Calculated properties

GaN [P63mc], recoiling Ga atom, wurtzite structure, bonded to 4 N, 192-atom cell at 0 K, kicked along [-0.52 1 -0.48 0.13], 41° from pointing at a bonded neighbour, on a line that passes 0.5 Å from the Ga atom 3.2 Å ahead
functional: r2SCAN molecular dynamics
farthest excursion of the struck atom (after a recoil of 35.7 eV): 2.69 Å
farthest excursion of the struck atom (after a recoil of 42.8 eV): 2.86 Å
farthest excursion of the struck atom (after a recoil of 46.9 eV): 3.39 Å
farthest excursion of the struck atom (after a recoil of 51.4 eV): 3.05 Å

SiGe oxide etching by HF2⁻(aq) (cluster Ge(OH)3-OSiH3, Ge-O bond broken), 4 further explicit waters, etchant at 1 mol/L, associative path
functional: ωB97M-V/SMD//B3LYP-D4
remark: this method missed its lab check
Gibbs energy of the reactant complex relative to the separated reactants (25 °C): 8.0 kJ/mol
Gibbs energy of the first transition state relative to the separated reactants (Ge-F forms, 25 °C): 26.6 kJ/mol
Gibbs energy of the intermediate relative to the separated reactants (adduct, 25 °C): 6.6 kJ/mol
Gibbs energy of the second transition state relative to the separated reactants (Ge-O breaks and H transfer, 25 °C): 35.9 kJ/mol
Gibbs energy of the product complex relative to the separated reactants (25 °C): -8.1 kJ/mol

alpha-Al2O3 [R-3c], Ni on Al's site, net spin 1 μB at charge 0 and 2 μB at charge -1
functional: r²SCAN
remark: such barriers missed their lab check, and real ones can be far lower
Marcus capture barrier (hole capture at charge -1): 0.12 eV

SiCl4* dissociation into SiCl3* and Cl* on Si-terminated Mo3Si(110) with 14.8 preadsorbed F atoms per nm², 1.35 nm² cell
functional: harmonic transition-state theory on RPBE//rev-vdW-DF2
remark: the surface itself rearranges; the layer has a lower arrangement that the search missed; the barrier may be too high, as the path starts above the reactants' lowest state; the layer rearranges into a higher form than its reference, and a lower one may exist; may include a further rebuilding of the surface; no saddle was found on the path; the reactant is unbound in this method, so this means little
log10 of the forward rate constant in s⁻¹ (200 °C): -25.0
log10 of the forward rate constant in s⁻¹ (300 °C): -18.4
log10 of the forward rate constant in s⁻¹ (400 °C): -13.7

HI on the (0001) surface of ruthenium precovered with 11.8 fluorine atoms per nm², 1.02 nm² cell
functional: optB88-vdW//rev-vdW-DF2
remark: the same calculation in rev-vdW-DF2 missed its lab check on clean surfaces
adsorption energy (negative if bound): -0.55 eV

amorphous In-Ga-Zn-O (In:Ga:Zn = 2:1:2), O atom (bonded to 1 In and 2 Ga at 1.83 to 2.15 Å), defect-free, quenched sample 7
functional: r²SCAN
remark: such values missed their lab check; a learned potential made the glass
quadrupole coupling C_Q of ¹⁷O: 4.86 MHz
field-gradient asymmetry η: 0.75

paraguanajuatite (Bi2Se3), vanadium substitutional on Bi
functional: r2SCAN+rVV10 with HSE06 band edges
remark: spin-orbit coupling matters here, and is left out; less sure for a partly filled d or f shell; this method missed its lab check
transition level above valence band (0/-1): 0.62 eV
transition level below conduction band (0/-1): 0.19 eV

zinc-blende InP, In_i center, net spin 0 μB at charge +3 and 1 μB at charge +2
functional: r²SCAN
remark: such energies were too low in their lab check
vertical emission energy if radiative (electron capture at charge +3): 0.52 eV
vertical photoionization energy (electron release from charge +2): 0.84 eV
vertical emission energy if radiative (hole capture at charge +2): 0.20 eV
vertical photoionization energy (hole release from charge +3): 0.51 eV

thermal ALD of Cu on Cu(111) from [Cu(N,N'-diisopropylacetamidinate)]2, then H2O, doses: 10 Pa for 2 s then 100 Pa for 10 s, with 5 s purges, iPr-amd: N,N'-diisopropylacetamidinate
functional: a mean-field microkinetic model on r2SCAN+rVV10//rev-vdW-DF2 (worse than guessing on published processes)
remark: this model missed its lab check; the precursor already loosens a ligand as it lands; the model has no sink for the precursor's carbon, so any that stays limits growth; unlimited, CVD-like growth from an endless supply of gas
net Cu growth per cycle (100 °C): 5.2 atoms/nm²
net Cu growth per cycle (200 °C): 5900 atoms/nm²

bare (100)-oriented silicon surface with asymmetric dimers in a primitive (2×2) pattern, C atom (bonded to 3 H and C; one of 4 alike) of intact adsorbed SiH2(NEt2)2, coverage 0.42 per nm²
functional: PBEsol ΔSCF on r2SCAN+rVV10 geometries
remark: not checked against measurements; partly dissociated, with a bond stretched by over 18%; at best metastable, as a reacted form is lower
core-level C 1s binding-energy shift (relative to C bonded to 3 H and C in gaseous SiH2(NEt2)2): -0.21 eV

low-cristobalite SiO2 (101) facet terminated by single silanols at 4.9/nm², C atom (in a molecule with no bond to the surface; bonded to 3 H and C; one of 6 alike) of intact adsorbed W(NtBu)2(NMe2)2, coverage 0.61 per nm²
functional: r2SCAN ΔSCF on r2SCAN+rVV10 geometries
remark: its lab check passed, but had no case like this
core-level C 1s binding energy (from the vacuum level of the adsorbate-free surface, calibrated to one measured line): 290.13 eV

a-InZnO (In:Zn = 1:5), O atom (neighbours Zn at 1.94 Å (which has 4 O), Zn at 2.04 Å (4 O), Zn at 2.05 Å (5 O), In at 2.06 Å (5 O)), defect-free, quenched sample 4
functional: r²SCAN
remark: not checked against measurements; a learned potential made the glass
initial-state O 1s binding-energy shift (relative to its element's mean in the defect-free film): 0.06 eV